Simulation summary

| Formula | Case | Method | Remark | Ti 2p3/2 core-level shift with respect to the substrate line [eV] |
|---|---|---|---|---|
| clean anatase-TiO2(101) slab | surface Ti atom (bonded to 5 O, and to F of the adsorbate; 0.8 Å below the adsorbate-free surface's top heavy atom) beside intact adsorbed BF3, areal coverage of 0.86 per square nanometer | PBEsol ΔSCF on r²SCAN+rVV10 geometries | its lab check passed, but had no case like this; less sure for a transition metal in a compound | 0.21 |
| bare C54-TiSi2(001) | surface Ti atom (bonded to 8 Si, and to Cl and Mo of the adsorbate; level with the adsorbate-free surface's top heavy atom; one of 2 alike) beside reacted MoCl5 (split into Cl3Mo (on Si and Ti) and 2 × Cl (on Ti)), coverage 0.64 per nm² | RPBE ΔSCF on r²SCAN+rVV10 geometries | its lab check passed, but had no case like this; the thin slab distorts; the surface is metastable, as it has a lower form; may be in another magnetic state; other products may be lower; may include a change of magnetic state | 0.49 |